1. GaBr (gallium monobromide) (C2/m), fixed GaCl cell: LDA (remark: doubtful: differences from other cells or methods may come from unequal k-meshes, smearings or other settings) minimum optical phonon frequency ω_min at the Γ point (imaginary modes negative) -29.41 cm^-1